First-principles data

the aqueous cleavage of the Si-O bond of Si(OH)3-OSiH3 (a cluster model of SiO2) by H2F3⁻ (3 further explicit waters, etchant at 1 mol/L, associative path) was studied in r2SCAN-D4/SMD//B3LYP-D4 (remark: this method missed its lab check), where its Gibbs free energy of the reactant complex relative to the separated reactants at 25 °C equals -4.5 kJ mol⁻¹, its G$_{rel}$ of the Si–F bond-forming, H-transfer transition state TS1 (25 °C, zero at separated reactants) equals 45.1 kJ mol⁻¹, its Gibbs free energy of the first intermediate (adduct) relative to the separated reactants at 25 °C equals 14.1 kJ mol⁻¹, its Gibbs free energy of the second transition state (H transfer) relative to the separated reactants at 25 °C equals 20.2 kJ mol⁻¹, its ΔG(IM2) relative to isolated reactants (adduct, T = 25 °C) equals 18.2 kJ mol⁻¹ and its TS3 free energy referenced to the free reactants (H transfer, 25 °C) equals 28.2 kJ mol⁻¹.